First-principles data

We ran r2SCAN meta-GGA on Co6B (P6_3/mmc) and found that its theoretical density is 8.71 g/cm3, its energy relative to the most stable decomposition products is 113 meV atom⁻¹, its crystal binding energy relative to isolated atoms is 4.90 eV/atom and its density of states at the Fermi level is 0.44 per eV per atom.
We ran r2SCAN+U on MgCo2MnO4 (Pm) and found that its theoretical density is 4.42 g/cm3.
When Zr2Nb2Al3 (P6/mmm) is calculated with r2SCAN meta-GGA, the theoretical density is 5.87 g/cm3, the crystal binding energy relative to isolated atoms is 5.48 eV/atom and the density of states at the Fermi level is 0.447 per eV per atom.
When VWB2 (I4_1md) is calculated with r2SCAN meta-GGA, the theoretical density is 11.03 g/cm3, the energy relative to the most stable decomposition products is -14 meV atom⁻¹, the crystal binding energy relative to isolated atoms is 6.95 eV/atom and the density of states at the Fermi level is 0.41 per eV per atom.
When Cu3ZrO4 (P-1) is calculated with r2SCAN meta-GGA, the theoretical density is 6.52 g/cm3, the energy relative to the most stable decomposition products is 67 meV atom⁻¹, the crystal binding energy relative to isolated atoms is 5.31 eV/atom and the density of states at the Fermi level is 0.07 per eV per atom.
When PrEuTiO4 (Pna2_1) is calculated with r2SCAN+U, the theoretical density is 6.93 g/cm3 and the energy relative to the most stable decomposition products is 29 meV atom⁻¹.
We ran r2SCAN meta-GGA on Ba2ScCrN4 (Cmcm) and found that its theoretical density is 5.11 g/cm3, its energy relative to the most stable decomposition products is 218 meV atom⁻¹, its crystal binding energy relative to isolated atoms is 4.95 eV/atom and its density of states at the Fermi level is 0.20 per eV per atom.
When CuGeC (P3) is calculated with r2SCAN meta-GGA, the theoretical density is 5.37 g/cm3, the energy relative to the most stable decomposition products is 73 meV atom⁻¹ and the crystal binding energy relative to isolated atoms is 5.06 eV/atom.
We ran r2SCAN meta-GGA on SrIn2GeO6 (Iba2) and found that its theoretical density is 5.96 g/cm3, its energy relative to the most stable decomposition products is 41 meV atom⁻¹ and its crystal binding energy relative to isolated atoms is 4.92 eV/atom.
We ran r2SCAN meta-GGA on FeSn2Ge (Cmce) and found that its theoretical density is 7.35 g/cm3, its energy relative to the most stable decomposition products is 186 meV atom⁻¹, its crystal binding energy relative to isolated atoms is 3.61 eV/atom and its density of states at the Fermi level is 0.40 per eV per atom.
We ran r2SCAN+rVV10 on GeIr2O7 (P21/c) and found that its theoretical density is 8.99 g/cm3, its energy relative to the most stable decomposition products is 73 meV atom⁻¹, its crystal binding energy relative to isolated atoms is 5.02 eV/atom and its density of states at the Fermi level is 0.22 per eV per atom.
When Ta2Te5 (Pnma) is calculated with r2SCAN+rVV10, the theoretical density is 8.56 g/cm3, the energy relative to the most stable decomposition products is 17 meV atom⁻¹, the crystal binding energy relative to isolated atoms is 4.54 eV/atom and the density of states at the Fermi level is 0.21 per eV per atom.
We ran r2SCAN+rVV10 on ZnAl2GeSe6 (P2) and found that its theoretical density is 4.51 g/cm3 and its crystal binding energy relative to isolated atoms is 3.70 eV/atom.
When MnRhB (Amm2) is calculated with r2SCAN meta-GGA, the theoretical density is 8.28 g/cm3, the energy relative to the most stable decomposition products is 86 meV atom⁻¹, the crystal binding energy relative to isolated atoms is 5.34 eV/atom and the density of states at the Fermi level is 0.37 per eV per atom.
When rock salt zirconium monocarbide (Fm-3m) (ISPIN = 1) is calculated with r2SCAN meta-GGA, the theoretical density is 6.56 g/cm3, the crystal binding energy relative to isolated atoms is 7.65 eV/atom and the density of states at the Fermi level is 0.129 per eV per atom. Measurements on ZrC (Fm-3m) find a density of 6.63 g/cm³ (298 K) and a cohesive energy of 7.81 eV per atom.
When Mn5PtAs2 (Pmm2) is calculated with r2SCAN+rVV10, the theoretical density is 8.39 g/cm3, the energy relative to the most stable decomposition products is 35 meV atom⁻¹, the crystal binding energy relative to isolated atoms is 4.13 eV/atom and the density of states at the Fermi level is 0.37 per eV per atom.
When CuHfF2 (P-4) is calculated with r2SCAN meta-GGA, the theoretical density is 8.77 g/cm3, the energy relative to the most stable decomposition products is 137 meV atom⁻¹, the crystal binding energy relative to isolated atoms is 5.48 eV/atom and the density of states at the Fermi level is 0.32 per eV per atom.
When HoMnPS (Cmc2_1) is calculated with r2SCAN+rVV10, the theoretical density is 5.52 g/cm3 and the energy relative to the most stable decomposition products is 103 meV atom⁻¹.
We ran r2SCAN meta-GGA on Mn4Ni (I4/m) and found that its theoretical density is 6.72 g/cm3, its energy relative to the most stable decomposition products is 20 meV atom⁻¹, its crystal binding energy relative to isolated atoms is 3.61 eV/atom and its density of states at the Fermi level is 0.65 per eV per atom.
When Nb2V5Cu3 (P2/m) is calculated with r2SCAN meta-GGA, the theoretical density is 7.60 g/cm3, the energy relative to the most stable decomposition products is 73 meV atom⁻¹, the crystal binding energy relative to isolated atoms is 4.76 eV/atom and the density of states at the Fermi level is 0.90 per eV per atom.
We ran r2SCAN meta-GGA on BaVSe4 (P1) and found that its theoretical density is 5.35 g/cm3, its energy relative to the most stable decomposition products is 6 meV atom⁻¹ and its crystal binding energy relative to isolated atoms is 4.04 eV/atom.
We ran r2SCAN+rVV10 on SnSF2 (P-6m2) and found that its theoretical density is 4.01 g/cm3 and its crystal binding energy relative to isolated atoms is 3.92 eV/atom.
We ran DFT (PBEsol) on NbVMnH (C2/m) and found that its theoretical density is 7.56 g/cm3, its energy relative to the most stable decomposition products is 138 meV atom⁻¹ and its density of states at the Fermi level is 0.87 per eV per atom.
We ran r2SCAN meta-GGA on Mn2Co4SiP (P4/mmm) and found that its theoretical density is 7.73 g/cm3, its energy relative to the most stable decomposition products is 58 meV atom⁻¹, its crystal binding energy relative to isolated atoms is 4.60 eV/atom and its density of states at the Fermi level is 0.23 per eV per atom.